DFT results

Q: What does r2SCAN with HSE06 band edges give for a La atom occupying a Ba lattice site (La_Ba) in Ba5Pt2O9 in P321 (defect at 2d (1/3, 2/3, 0.25), optimal synthesis conditions for its formation) (remark: further charges may be stable)?
A: The formation energy with Fermi level in mid gap is 0.51 eV.

Q: What does r2SCAN with HSE06 band edges give for a Sb atom occupying a Ge lattice site (Sb_Ge) in Na4GeO4 in P-1 (growth conditions giving the lowest defect formation energy)?
A: The formation energy with Fermi level in mid gap is 0.22 eV.

Q: What does r2SCAN with HSE06 band edges give for an Al atom occupying a Sc lattice site (Al_Sc) in monoclinic Sc2O3 (most favourable growth environment for this defect, position 4i, (x, y, z) = (0.47, 0, 0.18))?
A: The formation energy with Fermi level in mid gap is 0.88 eV.

Q: What does r2SCAN with HSE06 band edges give for a Mg atom occupying a Sc lattice site (Mg_Sc) in ZnSc2O4 in Fd-3m (growth conditions giving the lowest defect formation energy)?
A: The formation energy with Fermi level in mid gap is 0.08 eV.

Q: What does r2SCAN with HSE06 band edges give for antisite Ba on the Mg sublattice (Ba_Mg) in cubic double perovskite Ba2MgWO6 (growth conditions giving the lowest defect formation energy)?
A: The formation energy with Fermi level in mid gap is 3.54 eV.

Task: estimate the r2SCAN with HSE06 band edges result for antisite Hf on the Ca sublattice (Hf_Ca) in Ca2Al2Hf2O9 in Pbcn (growth conditions giving the lowest defect formation energy).
Answer: formation energy with Fermi level in mid gap -0.82 eV

Q: What does r2SCAN with HSE06 band edges give for antisite Ba on the Au sublattice (Ba_Au) in BaAu2O4 in I4_1/a (in equilibrium with the host's decomposition products)?
A: The formation energy with Fermi level in mid gap is 2.21 eV.

Q: What does r2SCAN with HSE06 band edges give for a vanadium atom occupying a U lattice site in PbUO2(SeO3)2 in Pmc2_1 (growth conditions giving the lowest defect formation energy) (remark: further charges may be stable)?
A: The formation energy with Fermi level in mid gap is 1.33 eV.

Q: What does r2SCAN with HSE06 band edges give for a Sb atom occupying a Ge lattice site (Sb_Ge) in KGeO(PO4) in Pna2_1 (4a site (0.13, 0.5, 0.56), most favorable growth conditions for the defect)?
A: The formation energy with Fermi level in mid gap is 0.05 eV.

Task: estimate the r2SCAN with HSE06 band edges result for a Nb atom occupying a Zr lattice site (Nb_Zr) in Mg6ZrO8 in Fm-3m (growth conditions giving the lowest defect formation energy) (remark: The perfect crystal gains by a distortion that a defect or a carrier set off in another calculation, so it is probably unstable at 0 K, and these numbers are for the undistorted form).
Answer: formation energy with Fermi level in mid gap -1.42 eV

Q: What does r2SCAN+rVV10 with HSE06 band edges give for a N atom occupying an O lattice site (N_O) in SnPO3F in P2_1/c (Wyckoff position 4e (0.31, 0.19, 0.54), at the chemical potential limit most favorable to the defect)?
A: The formation energy with Fermi level in mid gap is 1.10 eV.

Task: estimate the r2SCAN with HSE06 band edges result for Al on Zn's site in K2Zn(H2P2O7)2·2H2O in P-1 (in the growth that favours it most) (remark: further charges may be stable).
Answer: formation energy with Fermi level in mid gap 0.75 eV